Simulation summary

Zr2Sn3S3Se7 (space group Cm), sheet, 1 layer by LDA (remark: doubtful: it includes the strain energy of another functional's geometry) → enthalpy of formation -0.7 eV per atom
GaAl$_{3}$Li$_{2}$Sc$_{4}$ (space group Amm2) by WC (remark: doubtful: it includes the strain energy of another functional's geometry) → enthalpy of formation -0.3 eV per atom
ZnCo$_{4}$ (space group I4/m) by HSE06 (remark: doubtful: it includes the strain energy of another functional's geometry) → enthalpy of formation -0.1 eV per atom
Ru$_{2}$Ti$_{5}$Hf$_{3}$ (space group P1) by PET-MAD-S 1.6 (machine-learned potential) → enthalpy of formation -0.3 eV per atom
Zn$_{5}$ScLu$_{5}$Si (space group Cmm2) by PBEsol → enthalpy of formation -0.4 eV per atom
PdBaP (space group P$\bar{6}$m2) by r2SCAN → enthalpy of formation -1.1 eV per atom
RhWV$_{2}$ (space group P4/mmm) by PBEsol → enthalpy of formation -0.2 eV per atom
NbTaP$_{2}$ (space group Pc) by HSE06 → enthalpy of formation -1.2 eV per atom
Ru$_{2}$ScP$_{2}$ (space group I4/mmm) by HSE06 (remark: doubtful: it includes the strain energy of another functional's geometry) → enthalpy of formation -1.2 eV per atom
PtGeSe (space group Pca2$_{1}$) by LDA (remark: doubtful: it includes the strain energy of another functional's geometry) → enthalpy of formation -0.6 eV per atom
VBi$_{2}$SbO$_{8}$ (space group I$\bar{4}$) by HSE06 → enthalpy of formation -1.6 eV per atom
Ga$_{5}$P$_{2}$As$_{3}$ (space group Imm2) by WC (remark: doubtful: it includes the strain energy of another functional's geometry) → enthalpy of formation -0.3 eV per atom
Sn$_{5}$PbTe$_{6}$ (space group C2/m) by SCAN (remark: doubtful: it includes the strain energy of another functional's geometry) → enthalpy of formation -0.2 eV per atom
Ni$_{5}$Sc$_{4}$Ca (space group P4/mmm) by BEEF-vdW (remark: doubtful: it includes the strain energy of another functional's geometry) → enthalpy of formation -0.4 eV per atom
WCuAl (space group P3112) by SevenNet-l3i5 (machine-learned potential) → enthalpy of formation 0.0 eV per atom
PtHfCa$_{4}$O$_{8}$ (space group P2/m) by LDA (remark: doubtful: it includes the strain energy of another functional's geometry) → enthalpy of formation -3.1 eV per atom
AlInCu$_{2}$Te$_{4}$ (space group I$\bar{4}$2m) by PBEsol → enthalpy of formation -0.3 eV per atom
WTaZr$_{2}$Si$_{2}$ (space group Pmn2$_{1}$) by MACE-MPA-0 (machine-learned potential) → enthalpy of formation -0.7 eV per atom
InAgSe$_{2}$ (space group P2$_{1}$) by LDA (remark: doubtful: it includes the strain energy of another functional's geometry) → enthalpy of formation -0.2 eV per atom; vs lab value: InAgSe2 (I-42d): formation enthalpy = -241.8 kJ/mol
In2Al2Se3S (space group Cm) by HSE06 (remark: doubtful: it includes the strain energy of another functional's geometry) → enthalpy of formation -0.8 eV per atom
MoNbTaP$_{3}$ (space group Amm2) by OFR2 (remark: doubtful: it includes the strain energy of another functional's geometry) → enthalpy of formation -0.9 eV per atom
Ca2PtAu (space group P21/m) by r2SCAN → enthalpy of formation -0.9 eV per atom
GaAlMn$_{2}$Ge$_{2}$ (space group Imma) by HSE06 (remark: doubtful) → enthalpy of formation -0.1 eV per atom
MnFe6Pt3Ni4 (space group P4mm) by PBEsol → enthalpy of formation -0.1 eV per atom
Ca2Zn4AlSn3 (space group C222) by PBEsol (remark: doubtful: it relaxed to a cell whose proportions differ from the given one's by over 8%) → enthalpy of formation -0.3 eV per atom
Al$_{2}$CaSe$_{2}$Te$_{2}$ (space group Cccm) by HSE06 → enthalpy of formation -1.1 eV per atom
B$_{12}$SbP (space group R3m) by MACE-MPA-0 (machine-learned potential) → enthalpy of formation 0.0 eV per atom
AlCrIn$_{2}$O$_{6}$ (space group R3) by PBEsol → enthalpy of formation -2.0 eV per atom
Ga$_{3}$Ni$_{2}$Mn (space group P4/mmm) by N12 (remark: doubtful: it includes the strain energy of another functional's geometry) → enthalpy of formation -0.4 eV per atom
Fr3CuAg2Sb2 (space group C2/m) by PET-MAD-S 1.6 (machine-learned potential) → enthalpy of formation -0.3 eV per atom
Ga$_{6}$Ag$_{8}$InCdSr$_{4}$ (space group I$\bar{4}$2m) by OFR2 (remark: doubtful: it includes the strain energy of another functional's geometry) → enthalpy of formation -0.3 eV per atom
SnGa$_{5}$Ti$_{4}$ (space group P4/m) by r2SCAN → enthalpy of formation -0.5 eV per atom